Simulation summary

r²SCAN+SOC run on trigonal Au2Ga2MgSr in P-3m1, trigonal, substitutional tin on the magnesium site, on 1 of 9 sublattice sites (remark: doubtful: it includes the strain energy of another functional's geometry) finished: energy of substitution = 1.39 eV
r2SCAN run on (100)-oriented orthorhombic CdHgSe5Zn3 surface in Imm2, orthorhombic, thickness t = 8.2 Å finished: electron affinity (EA) = 4.09 eV
PET-MAD-S 1.6+D3(BJ) (machine-learned potential) run on (11-20)-oriented trigonal Cs2F6Pb surface in P-3m1, trigonal, thickness t = 12.8 Å finished: surface energy = 0.42 J m-2
r2SCAN run on (11-20)-oriented rhombohedral BaCuZn2 surface in R-3m, rhombohedral, thickness t = 4.3 Å finished: DOS near EF (about ±0.2 eV) = 0.738 states/eV per atom
r²SCAN+rVV10 run on tetragonal Mn2PtTi in P4/mmm, tetragonal, neutral hydrogen in an interstitial position, periodic cell with 32 atoms finished: DOS near EF (about ±0.4 eV) = 0.848 states/eV per atom, spin polarization near EF = 4.72 %, cell spin magnetic moment = 2.038 μB, maximum atom-resolved spin moment = 3.794 μB
r2SCAN run on rhombohedral F2TlV in R-3m, rhombohedral (remark: doubtful) finished: average vF = 9.530 10⁵ m/s
rev-vdW-DF2 run on trigonal Hf2S6Ti in P-31m, trigonal, two-dimensional (2D) nanosheet, 2L finished: ionisation energy = 6.32 eV
PBEsol run on tetragonal NiPt3Si4Zr2 in P-4m2, tetragonal, substitutional palladium on the nickel site, on 1 of 4 sublattice sites finished: energy of substitution = 0.13 eV
PBEsol run on Ag2InBS4 in I-4, (100) surface, 8.3 Å film finished: surface energy = 0.69 J m-2
r2SCAN run on A15 AuNb3, substitutional lanthanum on the niobium site, dopant: La, 16.7% finished: a = 5.385 Å, avg. dopant–NN distance (14 neighbors) = 3.171 Å, ΔV/V (per-atom volumes) = 10.02 %
TASK run on Ba4Bi2S in C2/m finished: average electron effective mass = 0.43 mₑ
PBEsol run on BaPd5Ga2 in Immm finished: DOS near EF (about ±0.4 eV) = 0.323 states/eV per atom
HSE06 run on tetragonal Au4BiPd3 in I4/mmm, tetragonal, neutral gold vacancy, periodic cell with 32 atoms finished: DOS near EF (about ±0.4 eV) = 0.342 states/eV per atom
HSE06 run on tetragonal Mo4Ta3Ti in P4/mmm, tetragonal, neutral tantalum vacancy (site 1 of 3), periodic cell with 32 atoms finished: DOS near EF (about ±0.4 eV) = 0.749 states/eV per atom
LDA run on AlNTi2 MAX phase, substitutional bismuth on the titanium site, on 1 of 16 sublattice sites finished: DOS near EF (about ±0.4 eV) = 0.468 states/eV per atom
r²SCAN+D3(BJ) run on orthorhombic magnesium orthotitanate in Pbam, orthorhombic finished: calculated largest eigenvalue gap in the neighborhood of the Fermi level = 3.031 eV, calculated ε(lowest unoccupied) − ε(highest occupied) = 3.031 eV
PBEsol run on hexagonal CaGeZn in P-6m2, hexagonal, neutral calcium vacancy (site 1 of 2), periodic cell with 36 atoms (remark: doubtful: the average over energy may be far from the value at the Fermi level itself, and can even change the other way) finished: DOS near EF (about ±0.4 eV) = 0.328 states/eV per atom
HSE06 run on orthorhombic AgH4Tl3 in Imm2, orthorhombic finished: formation energy from the elements = 0.31 eV atom⁻¹
PBEsol run on hexagonal Ca2MgZn3 in P63/mmc, hexagonal, neutral calcium vacancy, 36 atoms per supercell, pure elements as reference finished: E_f = 1.39 eV
PBEsol run on monoclinic AlIn4PSb4 in Cm, monoclinic, neutral indium vacancy (site 3 of 4), 30 atoms per supercell, pure elements as reference (remark: doubtful) finished: E_f = 1.98 eV
r²SCAN+SOC run on orthorhombic PtRh2 in Pnma, orthorhombic finished: DOS near EF (about ±0.4 eV) = 1.459 states/eV per atom
AM05 run on (100)-oriented tetragonal AuFe2Rh surface in I4/mmm, tetragonal, thickness t = 5.7 Å finished: work function Φ = 4.58 eV
r²SCAN+D3(BJ)-ATM run on monoclinic HfS6Se2Sn3 in C2/m, monoclinic finished: calculated largest eigenvalue gap in the neighborhood of the Fermi level = 0.701 eV, calculated ε(lowest unoccupied) − ε(highest occupied) = 0.701 eV
r2SCAN run on Ge15Si in Cm, neutral Si-on-Ge antisite (site 14 of 15), 64-atom cell finished: mean outward displacement of first-shell atoms from the defect site = -0.039 Å, largest displacement magnitude among host-lattice atoms = 0.040 Å